{"formula": "ScVCl6", "sg": "P-31c", "xc": "HSE06+D3", "share of the heat-carrying phonons' scattering that is by four-phonon collisions at 300 K by the Boltzmann equation in HSE06 [%]": 11.8, "free path beyond which half of the heat is carried at 300 K by the Boltzmann equation in HSE06 [nm]": 18.9}
{"formula": "InHg2AgSe4", "sg": "I-42m", "case": "temperature: 300", "xc": "hybrid DFT (HSE06)", "share of the heat-carrying phonons' scattering that is by four-phonon collisions at 300 K by the Boltzmann equation in HSE06 [%]": 42.3, "free path beyond which half of the heat is carried at 300 K by the Boltzmann equation in HSE06 [nm]": 29.9}
{"formula": "Nb2Ti2BaO6", "sg": "I4/mmm", "case": "temperature: 300", "xc": "hybrid DFT (HSE06)", "share of the heat-carrying phonons' scattering that is by four-phonon collisions at 300 K by the Boltzmann equation in HSE06 [%]": 6.1, "free path beyond which half of the heat is carried at 300 K by the Boltzmann equation in HSE06 [nm]": 50.9}
{"formula": "CoSrBaN2", "sg": "C2/m", "case": "temperature: 300", "xc": "hybrid DFT (HSE06)", "share of the heat-carrying phonons' scattering that is by four-phonon collisions at 300 K by the Boltzmann equation in HSE06 [%]": 6.7, "free path beyond which half of the heat is carried at 300 K by the Boltzmann equation in HSE06 [nm]": 28.3}
{"formula": "spinel CrLiGeO4", "sg": "Imma", "case": "temperature: 300", "xc": "hybrid DFT (HSE06)", "share of the heat-carrying phonons' scattering that is by four-phonon collisions at 300 K by the Boltzmann equation in HSE06 [%]": 2.0, "free path beyond which half of the heat is carried at 300 K by the Boltzmann equation in HSE06 [nm]": 128.4}
{"formula": "perovskite gadolinium manganite", "case": "temperature: 300", "xc": "hybrid DFT (HSE06)", "share of the heat-carrying phonons' scattering that is by four-phonon collisions at 300 K by the Boltzmann equation in HSE06 [%]": 6.9, "free path beyond which half of the heat is carried at 300 K by the Boltzmann equation in HSE06 [nm]": 33.0}
{"formula": "NiO", "sg": "Fm-3m", "case": "temperature: 300", "xc": "hybrid DFT (HSE06)", "share of the heat-carrying phonons' scattering that is by four-phonon collisions at 300 K by the Boltzmann equation in HSE06 [%]": 10.0, "free path beyond which half of the heat is carried at 300 K by the Boltzmann equation in HSE06 [nm]": 165.3}
{"formula": "CoGa2O4", "sg": "Fd-3m", "case": "temperature: 300", "xc": "hybrid DFT (HSE06)", "share of the heat-carrying phonons' scattering that is by four-phonon collisions at 300 K by the Boltzmann equation in HSE06 [%]": 3.5, "free path beyond which half of the heat is carried at 300 K by the Boltzmann equation in HSE06 [nm]": 172.4}
{"formula": "Sn2Hg2Sb3P", "sg": "C2", "case": "temperature: 300", "xc": "hybrid DFT (HSE06)", "share of the heat-carrying phonons' scattering that is by four-phonon collisions at 300 K by the Boltzmann equation in HSE06 [%]": 22.9, "free path beyond which half of the heat is carried at 300 K by the Boltzmann equation in HSE06 [nm]": 56.8}
{"formula": "molybdenum(III) oxide", "sg": "R-3c", "case": "temperature: 300", "xc": "hybrid DFT (HSE06)", "share of the heat-carrying phonons' scattering that is by four-phonon collisions at 300 K by the Boltzmann equation in HSE06 [%]": 15.1, "free path beyond which half of the heat is carried at 300 K by the Boltzmann equation in HSE06 [nm]": 19.9}
{"formula": "Mn4Cu3SrO12", "sg": "Im-3", "xc": "hybrid DFT (HSE06)", "share of the heat-carrying phonons' scattering that is by four-phonon collisions at 300 K by the Boltzmann equation in HSE06 [%]": 3.5}
{"formula": "GeV2O6", "sg": "P-1", "case": "temperature: 300", "xc": "hybrid DFT (HSE06)", "share of the heat-carrying phonons' scattering that is by four-phonon collisions at 300 K by the Boltzmann equation in HSE06 [%]": 5.0, "free path beyond which half of the heat is carried at 300 K by the Boltzmann equation in HSE06 [nm]": 33.2}